Computed values

Q: What does scalar-relativistic r²SCAN give for an isolated pair of neutral Al and Sb atoms (lowest electronic state found, relative to the separate atoms) (remark: not checked against measurements)?
A: The pair potential V(r) at r = 2 Å is 0.177 eV, the pair potential V(r) at r = 2.2 Å is -1.308 eV and the pair potential V(r) at r = 2.4 Å is -1.869 eV.

Q: What does scalar-relativistic r²SCAN give for an isolated neutral Si–Pd atom pair (pair energy minus the sum of the isolated-atom energies, lowest state found) (remark: not checked against measurements)?
A: The pair potential V(r) at r = 1.1 Å is 58.67 eV, the pair potential V(r) at r = 1.2 Å is 34.93 eV, the pair potential V(r) at r = 1.3 Å is 20.36 eV, the pair potential V(r) at r = 1.4 Å is 11.19 eV, the pair potential V(r) at r = 1.5 Å is 5.263 eV and the pair potential V(r) at r = 1.6 Å is 1.501 eV.

Q: What does scalar-relativistic MP2 give for an isolated neutral B–Nb atom pair (pair energy minus the sum of the isolated-atom energies, lowest state found) (remark: not checked against measurements)?
A: The pair potential V(r) at r = 1.5 Å is -1.363 eV and the pair potential V(r) at r = 1.6 Å is -2.495 eV.

Task: estimate the scalar-relativistic LDA result for an isolated pair of neutral Ca and Se atoms (lowest electronic state found, relative to the separate atoms) (remark: not checked against measurements).
Answer: pair potential V(r) at r = 0.25 Å 7476.2 eV, pair potential V(r) at r = 0.3 Å 4857.7 eV, pair potential V(r) at r = 0.35 Å 3342.6 eV, pair potential V(r) at r = 0.4 Å 2401.1 eV, pair potential V(r) at r = 0.45 Å 1719.3 eV and pair potential V(r) at r = 0.5 Å 1233.5 eV

Task: estimate the scalar-relativistic LDA result for an isolated neutral Li–Ti atom pair (pair energy minus the sum of the isolated-atom energies, lowest state found) (remark: not checked against measurements).
Answer: pair potential V(r) at r = 0.07 Å 8446.0 eV, pair potential V(r) at r = 0.1 Å 5006.9 eV, pair potential V(r) at r = 0.125 Å 3533.9 eV, pair potential V(r) at r = 0.15 Å 2625.6 eV, pair potential V(r) at r = 0.2 Å 1590.1 eV and pair potential V(r) at r = 0.25 Å 1025.4 eV

Q: What does scalar-relativistic r²SCAN give for an isolated neutral Ar–Re atom pair (pair energy minus the sum of the isolated-atom energies, lowest state found) (remark: not checked against measurements)?
A: The pair potential V(r) at r = 0.7 Å is 597.0 eV, the pair potential V(r) at r = 0.8 Å is 362.4 eV and the pair potential V(r) at r = 0.9 Å is 223.8 eV.

Task: estimate the scalar-relativistic MP2 result for an isolated neutral Mn–Se atom pair (pair energy minus the sum of the isolated-atom energies, lowest state found) (remark: not checked against measurements; less sure, as one determinant describes the pair poorly).
Answer: pair potential V(r) at r = 1.1 Å 65.54 eV

Q: What does scalar-relativistic MP2 give for an isolated neutral Rh–Os atom pair (pair energy minus the sum of the isolated-atom energies, lowest state found) (remark: not checked against measurements; lacks spin-orbit coupling, which matters here)?
A: The pair potential V(r) at r = 1.1 Å is 143.4 eV, the pair potential V(r) at r = 1.2 Å is 85.05 eV, the pair potential V(r) at r = 1.3 Å is 49.19 eV and the pair potential V(r) at r = 1.4 Å is 27.15 eV.

Task: estimate the scalar-relativistic Hartree-Fock result for an isolated neutral V–Cu atom pair (pair energy minus the sum of the isolated-atom energies, lowest state found) (remark: not checked against measurements).
Answer: pair potential V(r) at r = 0.5 Å 1131.7 eV, pair potential V(r) at r = 0.6 Å 584.7 eV, pair potential V(r) at r = 0.7 Å 326.5 eV, pair potential V(r) at r = 0.8 Å 194.9 eV, pair potential V(r) at r = 0.9 Å 121.2 eV and pair potential V(r) at r = 1 Å 76.80 eV

Q: What does scalar-relativistic ωB97M-V give for an isolated neutral Rb–Nb atom pair (pair energy minus the sum of the isolated-atom energies, lowest state found) (remark: not checked against measurements)?
A: The pair potential V(r) at r = 2.2 Å is 1.360 eV, the pair potential V(r) at r = 2.4 Å is 0.482 eV, the pair potential V(r) at r = 2.6 Å is -0.127 eV and the pair potential V(r) at r = 2.8 Å is -0.571 eV.

Task: estimate the scalar-relativistic ωB97M-V result for an isolated pair of neutral Na and Nb atoms (lowest electronic state found, relative to the separate atoms) (remark: not checked against measurements).
Answer: pair potential V(r) at r = 1.8 Å 3.602 eV, pair potential V(r) at r = 2 Å 1.678 eV, pair potential V(r) at r = 2.2 Å 0.373 eV, pair potential V(r) at r = 2.4 Å -0.365 eV and pair potential V(r) at r = 2.6 Å -0.754 eV

Q: What does scalar-relativistic Hartree-Fock give for an isolated pair of neutral Na and Y atoms (lowest electronic state found, relative to the separate atoms) (remark: not checked against measurements)?
A: The pair potential V(r) at r = 0.2 Å is 8186.7 eV, the pair potential V(r) at r = 0.25 Å is 5119.7 eV, the pair potential V(r) at r = 0.3 Å is 3345.0 eV, the pair potential V(r) at r = 0.35 Å is 2282.4 eV, the pair potential V(r) at r = 0.4 Å is 1624.2 eV and the pair potential V(r) at r = 0.45 Å is 1197.7 eV.